First-principles data

r2SCAN+rVV10 gives the Ba-Sc-Bi compound Ba$_2$ScBi$_2$ (Ibam) (remark: metallic, and in good metals electrons carry most of the heat) a B/G of 2.38, a longitudinal sound velocity v$_L$ of 2.85 km/s, a speed of sound (transverse waves) of 1.48 km/s, an average sound velocity of 1.66 km/s, a Debye temperature of 144 K and a glass limit of κ$_{lat}$ of 0.28 W m-1 K-1.
r2SCAN meta-GGA gives the Au-Sn compound Au$_4$Sn$_3$ (I$\bar{4}$3d) (remark: metallic, and in good metals electrons carry most of the heat) a B/G of 14.0, a longitudinal sound velocity v$_L$ of 2.75 km/s, a speed of sound (transverse waves) of 0.70 km/s, an average sound velocity of 0.80 km/s, a Debye temperature of 86 K and a glass limit of κ$_{lat}$ of 0.30 W m-1 K-1.
r2SCAN meta-GGA gives La$_2$Ir$_4$InSi$_3$ (lanthanum iridium indium silicide) (P$\bar{4}$m2) (remark: metallic, and in good metals electrons carry most of the heat) a B/G of 3.07, a longitudinal sound velocity v$_L$ of 4.61 km/s, a speed of sound (transverse waves) of 2.20 km/s, an average sound velocity of 2.47 km/s, a Debye temperature of 278 K and a glass limit of κ$_{lat}$ of 0.72 W m-1 K-1.
r2SCAN+rVV10 gives Cu$_2$WTe$_4$ (copper tungsten telluride) (P$\bar{4}$2m) a B/G of 1.59, a longitudinal sound velocity v$_L$ of 2.58 km/s, a speed of sound (transverse waves) of 1.51 km/s, an average sound velocity of 1.68 km/s, a Debye temperature of 164 K and a glass limit of κ$_{lat}$ of 0.34 W m-1 K-1.
r2SCAN meta-GGA gives ordered Sr$_{0.5}$Ca$_{0.5}$UO$_4$ (R$\bar{3}$m) a B/G of 2.46, a longitudinal sound velocity v$_L$ of 5.50 km/s, a speed of sound (transverse waves) of 2.83 km/s, an average sound velocity of 3.16 km/s, a Debye temperature of 399 K and a glass limit of κ$_{lat}$ of 1.1 W m-1 K-1.
r2SCAN meta-GGA predicts that Ca$_3$In$_2$P$_4$ (calcium indium phosphide) (Pnnm) has a B/G of 1.51, a longitudinal sound velocity v$_L$ of 5.34 km/s, a speed of sound (transverse waves) of 3.17 km/s, an average sound velocity of 3.51 km/s, a Debye temperature of 362 K and a glass limit of κ$_{lat}$ of 0.78 W m-1 K-1.
r2SCAN meta-GGA gives NbV2Al (Fm-3m) a B/G of 1.71, a longitudinal sound velocity v$_L$ of 6.57 km/s, a speed of sound (transverse waves) of 3.77 km/s, an average sound velocity of 4.19 km/s, a Debye temperature of 500 K and a glass limit of κ$_{lat}$ of 1.3 W m-1 K-1.
r2SCAN meta-GGA gives PtAu2Sn8 (C2/m) (remark: metallic, and in good metals electrons carry most of the heat) a B/G of 3.86, a longitudinal sound velocity v$_L$ of 3.04 km/s, a speed of sound (transverse waves) of 1.33 km/s, an average sound velocity of 1.51 km/s, a Debye temperature of 153 K and a glass limit of κ$_{lat}$ of 0.37 W m-1 K-1.